[r2SCAN meta-GGA] Si, substitutional indium next to fluorine in an interstitial position, in the q = 0 charge state (remark: such values missed their lab check; one k-point can split like atoms by about 0.3 eV; the frozen core may make Si's shifts 10 to 20% too large): Si 2p EB(defective) − EB(pristine) in the initial-state picture for an atom 2.6 Å from the defect centre = -0.47 eV, Si 2p EB(defective) − EB(pristine) in the initial-state picture for an atom 2.7 Å from the defect centre = 0.82 eV, Si 2p EB(defective) − EB(pristine) in the initial-state picture for an atom 2.8 Å from the defect centre = -0.43 eV, Si 2p EB(defective) − EB(pristine) in the initial-state picture for an atom 2.9 Å from the defect centre = -0.41 eV, mean initial-state Si 2p binding energy shift of 2 atoms at 3.7 Å from the defect centre, relative to the pristine crystal = -0.01 eV, average initial-state Si 2p core-level shift (CLS, binding-energy scale) from pristine bulk for 2 atoms in the shell 3.8 Å from the defect center, lower in value of the shell's 2 environments = -0.06 eV